First-principles data

DFT (r2SCAN) run on TiLi2S3 (space group Fddd) finished: heat of formation = -1.55 eV/atom
r2SCAN+rVV10 run on SnK2Cl2F2(011) surface (space group Pnma) finished: surface energy σ = 0.31 J m-2
DFT (r2SCAN) run on Cs2PbSi (space group P-42c) finished: net magnetization = 0.00 μB/atom
DFT (r2SCAN) run on Al2BeO4 (space group R-3) finished: heat of formation = -3.19 eV/atom [experiment: Al2BeO4 (chrysoberyl, Pnma): formation enthalpy = -549.8 kcal/mol]
DFT (r2SCAN) run on Ti6BaO13 (space group P-1) finished: shear modulus μ = 70 GPa, E = 180 GPa
DFT (r2SCAN) run on Ru6Ti6AsP5 (space group Imm2) finished: heat of formation = -1.04 eV/atom
DFT (r2SCAN) run on LuB12 (space group Fm-3m), (110) surface finished: WF = 3.72 eV [experiment: LuB12 (phase not stated): work function = 4.3 eV (compact sample, effective value at 1900 K, thermionic emission)]
r2SCAN+rVV10 run on ScOBr (space group I4/m) finished: heat of formation = -3.01 eV/atom
r2SCAN+rVV10 run on In4NbS2 (space group P-3m1) finished: net magnetization = 0.00 μB/atom
r2SCAN+rVV10 run on Cd2HgMg3Sb12(40-1) surface (space group C2) (remark: may be polar) finished: surface energy σ = 0.61 J m-2
hybrid DFT (HSE06) run on CdRh2Zr (space group Fm-3m) finished: calculated bandgap = 0.00 eV
DD-RSH-CAM with spin-orbit coupling run on GaBe2LiSe4 (space group I-42m) finished: calculated DD-RSH-CAM E_g(min. direct) − E_g(fundamental) = 0.09 eV
r2SCAN, for the best-conducting or the mean polarisation run on ZrCa4N3 (space group R-3m) finished: lowest plasmon energy (best-conducting or mean polarization) = 1.72 eV
DFT (r2SCAN) run on Al4Au4Ba3(101) surface (space group Immm) finished: surface energy σ = 0.75 J m-2
r2SCAN+U run on MnAgF6 (space group P-1) (remark: without scattering by spins) finished: lattice thermal conductivity along the a axis at 300 K from the Boltzmann transport equation with r2SCAN+U = 3.27 W/(m K), b-axis κ_L at 300 K from the phonon BTE with r2SCAN+U = 2.53 W/(m K), κ_ph ∥ c (300 K, BTE, r2SCAN with Hubbard U) = 3.60 W/(m K), largest principal value of the r2SCAN+U BTE lattice thermal conductivity tensor at 300 K = 3.66 W/(m K), κ_l,avg (300 K, isotopically pure, BTE, r²SCAN+U) = 2.96 W/(m K)
DFT (r2SCAN) run on HgNb2O6 (space group Pbcn) finished: volume per atom = 12.8 Å^3/atom